{"formula": "tetragonal Ta4VW5", "sg": "P4/mmm", "xc": "r²SCAN", "absorptive part of the interband relative permittivity at 3 eV": 18, "absorptive part of the interband relative permittivity at 5 eV": 22}
{"formula": "tetragonal CaIr4Zn8", "sg": "I4/mmm", "xc": "r²SCAN", "absorptive part of the interband relative permittivity at 3 eV": 7.8, "absorptive part of the interband relative permittivity at 5 eV": 7.6}
{"formula": "orthorhombic Bi3TiO7", "sg": "C2221", "xc": "r²SCAN", "Ti-site Vzz [×10²¹ V/m²]": -1.75, "titanium electric field gradient (EFG) asymmetry parameter": 0.30, "Ti quadrupolar coupling magnitude [MHz]": 10.4, "highest zero-field quadrupole resonance frequency of the Ti nuclei [MHz]": 2.21}
{"formula": "monoclinic Y2PdPt", "sg": "P21/m", "xc": "r²SCAN", "minimum Y–Pt interatomic distance [Å]": 2.86, "first-neighbor distance r(Pd–Pd) [Å]": 2.87, "minimum Y–Pd interatomic distance [Å]": 2.92}
{"formula": "SrNiF4", "sg": "Cmc21", "xc": "r²SCAN+U", "single-crystal elastic constant C11 [GPa]": 193, "single-crystal elastic constant C12 [GPa]": 45.9, "single-crystal elastic constant C13 [GPa]": 69.9, "single-crystal elastic constant C22 [GPa]": 94.1, "single-crystal elastic constant C23 [GPa]": 49.8, "single-crystal elastic constant C33 [GPa]": 108}
{"formula": "C17H15NO5", "sg": "P-1", "xc": "r²SCAN+rVV10", "effective mass of electrons [m₀]": 19.00}
{"formula": "hexagonal La2Cu2GeSi", "sg": "P-6m2", "xc": "HSE", "computed bandgap energy [eV]": 0.00}
{"formula": "orthorhombic Ca3WN4", "sg": "Pmn21", "xc": "HSE", "computed bandgap energy [eV]": 3.87}
{"formula": "SrPtCu2", "sg": "Pmmn", "xc": "r²SCAN", "ħω_p (intraband, unscreened) [eV]": 3.80, "smallest eigenvalue of the unscreened plasma frequency tensor [eV]": 2.35, "lowest-energy plasmon [eV]": 6.82, "−ε1/ε2 at 633 nm": 0.31, "solar absorptance at zero transmittance [%]": 43, "visible transmittance T_vis at a film thickness of 10 nm [%]": 35}
{"formula": "monoclinic KLiSnS2", "sg": "C2/m", "xc": "r²SCAN+rVV10", "in-plane me* [m₀]": 0.30, "electron DOS effective mass [m₀]": 0.38, "effective density of states in the conduction band at 300 K [cm⁻³]": 5.9e+18, "ΔE to next CB [eV]": 0.60, "hole effective mass mh* [m₀]": 3.7, "effective mass of holes within the layers [m₀]": 4.8}
{"formula": "orthorhombic bismuth oxide fluoride (BiOF)", "sg": "Pbcm", "xc": "r²SCAN", "c-axis electron effective mass [m₀]": 0.42, "electron mass parallel to the b-axis [m₀]": 0.43, "electron mass parallel to the a-axis [m₀]": 0.99}
{"formula": "orthorhombic InAsSe3", "sg": "Cmc21", "xc": "r²SCAN+rVV10", "remark": "elastically unstable", "single-crystal elastic constant C44 [GPa]": -6.5, "single-crystal elastic constant C55 [GPa]": 31.9, "single-crystal elastic constant C66 [GPa]": 19.9}
{"formula": "triclinic Hf3ZrO8", "sg": "P-1", "xc": "r²SCAN", "effective electron mass at 12° to the a* axis [m₀]": 1.1, "conduction-band effective mass at 10° from the c axis [m₀]": 1.4, "me* at 13° from b [m₀]": 6.5}
{"formula": "rhombohedral AgNiSe2", "sg": "R-3m", "xc": "r²SCAN", "largest on-site spin moment (sphere-integrated) [Bohr magnetons]": 0.81}
{"formula": "rhombohedral Pu2Al3Ge", "sg": "R-3m", "xc": "r²SCAN", "Ge quadrupolar coupling magnitude [MHz]": 26.1, "highest zero-field quadrupole resonance frequency of the Ge nuclei [MHz]": 4.34}
{"formula": "hexagonal Hf6RhGa2", "sg": "P-62m", "xc": "r²SCAN", "mean Hf Bader volume [Å^3]": 17.7, "mean Rh Bader volume [Å^3]": 24.0, "mean Ga Bader volume [Å^3]": 23.1}